baddeleyite (zirconia), C–Ge complex (C_O–Ge_Zr), charge +1, spin 1/2, on the O site with 4 Zr at a mean 2.21 Å, about C1 symmetry, nucleus: Zr with 7 O at 2.01 to 2.43 Å, 3.39 Å from the atom with the most spin
functional: DFT-HSE06
remark: this charge is never the stable one; the isotropic part lacks core polarization
anisotropic component (A∥ − A_iso)/2 of the ⁹¹Zr hyperfine tensor: -1.71 MHz